At the DFT-r2SCAN level, Al1 Ca1 Cu2(0001) surface (R-3m) shows a workfunction of 2.6 eV.